InGaZnO4 in the amorphous phase, Zn atom (bonded to 3 O; to 4 O without the defect; 2.32 Å from the defect) at an O vacancy (charge 0; the missing O was bonded to 1 In, 1 Ga and 1 Zn; nearest metals In at 1.4 Å, Ga at 1.6 Å, Zn at 2.3 Å, Zn at 2.8 Å and Zn at 3.0 Å) | r²SCAN (remark: such values missed their lab check; a learned potential made the glass) | quadrupole coupling C_Q of ⁶⁷Zn 50.2 MHz | field-gradient asymmetry η 0.54